Compound  System  Functional  Remark  Result
decomposition of surface-bound BH2Br to surface-bound BHBr and hydrogen adatom on Mo(321)  -  harmonic transition-state theory on rev-vdW-DF2  this method missed its lab check on barriers  log10 of the forward rate constant in s⁻¹ (200 °C) 7.5; log10 of the forward rate constant in s⁻¹ (300 °C) 8.5; log10 of the forward rate constant in s⁻¹ (400 °C) 9.2; log10 of the backward rate constant in s⁻¹ (300 °C, per site at unit coverages) 7.8; log10 of the reaction probability per collision from the gas (300 °C) 0.0
the reaction CH3CH* → CH3* + CH* on Si-terminated C54-TiSi2(111)  -  harmonic transition-state theory on optB88-vdW//rev-vdW-DF2  the same calculation in rev-vdW-DF2 missed its lab check on barriers  log10 of the forward rate constant in s⁻¹ (200 °C) -4.4; log10 of the forward rate constant in s⁻¹ (300 °C) -1.2; log10 of the forward rate constant in s⁻¹ (400 °C) 1.0; log10 of the backward rate constant in s⁻¹ (300 °C, per site at unit coverages) -2.9
the reaction CHCCHCHCHC* → CHCCH* + CHCHC* on Si-terminated IrSi(011) (axes b < a < c)  -  harmonic transition-state theory on r2SCAN+rVV10//rev-vdW-DF2  the same calculation in rev-vdW-DF2 missed its lab check on barriers  log10 of the forward rate constant in s⁻¹ (200 °C) -3.2; log10 of the forward rate constant in s⁻¹ (300 °C) -0.3; log10 of the forward rate constant in s⁻¹ (400 °C) 1.6; log10 of the backward rate constant in s⁻¹ (300 °C, per site at unit coverages) 1.9
CC(CF3)O* dissociation into CF3CO* and C* on Rh(211)  -  harmonic transition-state theory on RPBE//rev-vdW-DF2  -  log10 of the forward rate constant in s⁻¹ (200 °C) 3.0; log10 of the forward rate constant in s⁻¹ (300 °C) 4.8; log10 of the forward rate constant in s⁻¹ (400 °C) 6.1; log10 of the backward rate constant in s⁻¹ (300 °C, per site at unit coverages) 2.5
reaction Ir(acac)3* → Ir(CH3C(O)CC(CH3)O)(acac)2* + H* on Ir(111) precovered with 1.2 acac per nm²  1.61 nm² cell, acac: acetylacetonate  harmonic transition-state theory on rev-vdW-DF2  this method missed its lab check on clean surfaces' barriers; may be too fast, as any rise to the separated fragments isn't counted  log10 of the forward rate constant in s⁻¹ (200 °C) 11.4; log10 of the forward rate constant in s⁻¹ (300 °C) 11.8; log10 of the forward rate constant in s⁻¹ (400 °C) 12.1
surface reaction Ti(NH3)Br2_ads → Ti(NH2)Br2_ads + H_ads on TiN(100), N/Ti termination  -  harmonic transition-state theory on optB88-vdW//rev-vdW-DF2  the same calculation in rev-vdW-DF2 missed its lab check on barriers  log10 of the forward rate constant in s⁻¹ (200 °C) 6.5; log10 of the forward rate constant in s⁻¹ (300 °C) 7.5; log10 of the forward rate constant in s⁻¹ (400 °C) 8.2; log10 of the backward rate constant in s⁻¹ (300 °C, per site at unit coverages) 2.5
loss of one Br atom from adsorbed SiHBr to the surface, forming SiH* and Br*, on Si-terminated MoSi2(112) in the tetragonal phase  -  harmonic transition-state theory on r2SCAN+rVV10//rev-vdW-DF2  the same calculation in rev-vdW-DF2 missed its lab check on barriers  log10 of the forward rate constant in s⁻¹ (200 °C) 10.1; log10 of the forward rate constant in s⁻¹ (300 °C) 10.5; log10 of the forward rate constant in s⁻¹ (400 °C) 10.8
surface reaction NH2CH2CH2NH2_ads → NH2CH2CH2NH_ads + H_ads on NiAl(110), Al/Ni termination  -  harmonic transition-state theory on optB88-vdW//rev-vdW-DF2  the same calculation in rev-vdW-DF2 missed its lab check on barriers  log10 of the forward rate constant in s⁻¹ (200 °C) 5.8; log10 of the forward rate constant in s⁻¹ (300 °C) 7.0; log10 of the forward rate constant in s⁻¹ (400 °C) 7.9; log10 of the backward rate constant in s⁻¹ (300 °C, per site at unit coverages) 6.0; log10 of the reaction probability per collision from the gas (300 °C) 0.0
surface reaction PH2_ads → PH_ads + H_ads on CoAl(110), Al/Co termination  -  harmonic transition-state theory on r2SCAN+rVV10//rev-vdW-DF2  the same calculation in rev-vdW-DF2 missed its lab check on barriers; the slab's lower magnetic state isn't used  log10 of the forward rate constant in s⁻¹ (200 °C) 10.7; log10 of the forward rate constant in s⁻¹ (300 °C) 11.2; log10 of the forward rate constant in s⁻¹ (400 °C) 11.5; log10 of the backward rate constant in s⁻¹ (300 °C, per site at unit coverages) 6.5
reaction Mo((CH3)3CNH)(NH3)* → Mo((CH3)3CN)(NH3)* + H* on Mo/N-terminated β-Mo2N(001)  -  harmonic transition-state theory on RPBE//rev-vdW-DF2  the program warned about an electronic state; the barrier may be too low, as DFT didn't follow the whole path  log10 of the forward rate constant in s⁻¹ (200 °C) 2.8; log10 of the forward rate constant in s⁻¹ (300 °C) 4.7; log10 of the forward rate constant in s⁻¹ (400 °C) 6.0; log10 of the backward rate constant in s⁻¹ (300 °C, per site at unit coverages) 2.6
H loss from C2H5* to give C2H4* and H* on the Al-terminated (001) facet of θ-CuAl2 already covered by 10.9 O adatoms per nm²  supercell area of 1.46 nm²  harmonic transition-state theory on r2SCAN+rVV10//rev-vdW-DF2  the same calculation in rev-vdW-DF2 missed its lab check on clean surfaces' barriers; the surface itself rearranges; an adsorbed state may be short-lived; the layer has a lower arrangement that the search missed; may include a further rebuilding of the surface  log10 of the forward rate constant in s⁻¹ (200 °C) -1.1; log10 of the forward rate constant in s⁻¹ (300 °C) 1.3; log10 of the forward rate constant in s⁻¹ (400 °C) 3.0
decomposition of surface-bound SiCl2CH2CHCH2 to surface-bound CH2CHCH2 and SiCl2 on silicon-terminated NiSi2(111)  -  harmonic transition-state theory on r2SCAN+rVV10//rev-vdW-DF2  the same calculation in rev-vdW-DF2 missed its lab check on barriers  log10 of the forward rate constant in s⁻¹ (200 °C) -0.1; log10 of the forward rate constant in s⁻¹ (300 °C) 2.4; log10 of the forward rate constant in s⁻¹ (400 °C) 4.1; log10 of the backward rate constant in s⁻¹ (300 °C, per site at unit coverages) 7.7
decomposition of surface-bound CH3NCH2 to CH3NCH* and H* on Ru/Si-terminated CsCl-type RuSi (110)  -  harmonic transition-state theory on rev-vdW-DF2  this method missed its lab check on barriers  log10 of the forward rate constant in s⁻¹ (200 °C) 8.7; log10 of the forward rate constant in s⁻¹ (300 °C) 9.6; log10 of the forward rate constant in s⁻¹ (400 °C) 10.2; log10 of the backward rate constant in s⁻¹ (300 °C, per site at unit coverages) 8.0; log10 of the reaction probability per collision from the gas (300 °C) 0.0
the reaction CH2CN* → CH2* + CN* on Ni/Si-terminated NiSi(111)  -  harmonic transition-state theory on r2SCAN+rVV10//rev-vdW-DF2  the same calculation in rev-vdW-DF2 missed its lab check on barriers  log10 of the forward rate constant in s⁻¹ (200 °C) -7.8; log10 of the forward rate constant in s⁻¹ (300 °C) -4.2; log10 of the forward rate constant in s⁻¹ (400 °C) -1.6; log10 of the backward rate constant in s⁻¹ (300 °C, per site at unit coverages) -1.8
MoF6(a) → MoF5(a) + F(a) on the Si-terminated (110) face of Mo3Si  -  harmonic transition-state theory on r2SCAN+rVV10//rev-vdW-DF2  the same calculation in rev-vdW-DF2 missed its lab check on barriers; the barrier may be too low, as DFT didn't follow the whole path  log10 of the forward rate constant in s⁻¹ (200 °C) 1.5; log10 of the forward rate constant in s⁻¹ (300 °C) 3.2; log10 of the forward rate constant in s⁻¹ (400 °C) 4.4; log10 of the backward rate constant in s⁻¹ (300 °C, per site at unit coverages) -4.9; log10 of the reaction probability per collision from the gas (300 °C) 0.0
CH3Cl(a) → CH3(a) + Cl(a) on the Si-terminated (111) face of CoSi2  -  harmonic transition-state theory on optB88-vdW//rev-vdW-DF2  the same calculation in rev-vdW-DF2 missed its lab check on barriers  log10 of the forward rate constant in s⁻¹ (200 °C) 1.5; log10 of the forward rate constant in s⁻¹ (300 °C) 3.3; log10 of the forward rate constant in s⁻¹ (400 °C) 4.5; log10 of the backward rate constant in s⁻¹ (300 °C, per site at unit coverages) -7.0; log10 of the reaction probability per collision from the gas (300 °C) -8.3
the reaction CCHCHC(CH)CHC* + O* → CCHCHC(C)CHC* + OH* on Ru(0001)  -  harmonic transition-state theory on rev-vdW-DF2  this method missed its lab check on barriers  log10 of the forward rate constant in s⁻¹ (200 °C, per site at unit coverages) -2.1; log10 of the forward rate constant in s⁻¹ (300 °C, per site at unit coverages) 0.6; log10 of the forward rate constant in s⁻¹ (400 °C, per site at unit coverages) 2.5; log10 of the backward rate constant in s⁻¹ (300 °C, per site at unit coverages) 4.6
reaction Mo(N(CH3)2)* → Mo(CH3NCH2)* + H* on Si-terminated Mo5Si3(110)  -  harmonic transition-state theory on optB88-vdW//rev-vdW-DF2  the same calculation in rev-vdW-DF2 missed its lab check on barriers; the barrier may be too low, as DFT didn't follow the whole path  log10 of the forward rate constant in s⁻¹ (200 °C) 5.0; log10 of the forward rate constant in s⁻¹ (300 °C) 6.4; log10 of the forward rate constant in s⁻¹ (400 °C) 7.3; log10 of the backward rate constant in s⁻¹ (300 °C, per site at unit coverages) 8.4
reaction Nb(N(CH3)2)5* + H* → Nb(N(CH3)2)4* + HN(CH3)2* on Si-terminated NbSi2(10-12)  -  harmonic transition-state theory on rev-vdW-DF2  this method missed its lab check on barriers; the saddle is only one stage's, and another may be higher; DFT didn't follow the whole path  log10 of the forward rate constant in s⁻¹ (200 °C, per site at unit coverages) 7.2; log10 of the forward rate constant in s⁻¹ (300 °C, per site at unit coverages) 8.1; log10 of the forward rate constant in s⁻¹ (400 °C, per site at unit coverages) 8.8; log10 of the backward rate constant in s⁻¹ (300 °C, per site at unit coverages) -2.9
the reaction CH2CH* → C2H2* + H* on W(110)  -  harmonic transition-state theory on optB88-vdW//rev-vdW-DF2  the same calculation in rev-vdW-DF2 missed its lab check on barriers  log10 of the forward rate constant in s⁻¹ (200 °C) 11.7; log10 of the forward rate constant in s⁻¹ (300 °C) 11.9; log10 of the forward rate constant in s⁻¹ (400 °C) 12.0; log10 of the backward rate constant in s⁻¹ (300 °C, per site at unit coverages) 0.4
reaction Al(CH3CH(CH2)CH3)2(EtCp)* → Al(CH3CH(CH2)CH3)(EtCp)* + CH3CH(CH2)CH3* on Al/Ir-terminated IrAl(110)  -  harmonic transition-state theory on r2SCAN+rVV10//rev-vdW-DF2  the same calculation in rev-vdW-DF2 missed its lab check on barriers; only an estimate, as no saddle converged  log10 of the forward rate constant in s⁻¹ (200 °C) 7.5; log10 of the forward rate constant in s⁻¹ (300 °C) 8.5; log10 of the forward rate constant in s⁻¹ (400 °C) 9.3; log10 of the backward rate constant in s⁻¹ (300 °C, per site at unit coverages) 4.3; log10 of the reaction probability per collision from the gas (300 °C) 0.0
CHCN(a) → CH(a) + CN(a) on the copper (111) surface  -  harmonic transition-state theory on RPBE//rev-vdW-DF2  -  log10 of the forward rate constant in s⁻¹ (200 °C) -0.8; log10 of the forward rate constant in s⁻¹ (300 °C) 1.8; log10 of the forward rate constant in s⁻¹ (400 °C) 3.6; log10 of the backward rate constant in s⁻¹ (300 °C, per site at unit coverages) 4.4
reaction chain-C6* → 2 CCC* on Ni-terminated δ-Ni2Si(100) (axes b < a < c)  chain-C6: a chain of bare carbon atoms  harmonic transition-state theory on RPBE//rev-vdW-DF2  the surface itself rearranges; a much lower path may exist  log10 of the forward rate constant in s⁻¹ (200 °C) -11.9; log10 of the forward rate constant in s⁻¹ (300 °C) -7.7; log10 of the forward rate constant in s⁻¹ (400 °C) -4.8; log10 of the backward rate constant in s⁻¹ (300 °C, per site at unit coverages) 3.6
elementary step Al(C2H5)2Br* → Al(C2H5)2* + Br* on the Al-terminated (110) surface of γ-TiAl  -  harmonic transition-state theory on rev-vdW-DF2  this method missed its lab check on barriers; a reactant or product has no intact minimum; further bonds break past the saddle  log10 of the forward rate constant in s⁻¹ (200 °C) 11.3; log10 of the forward rate constant in s⁻¹ (300 °C) 11.6; log10 of the forward rate constant in s⁻¹ (400 °C) 11.7; log10 of the reaction probability per collision from the gas (300 °C) 0.0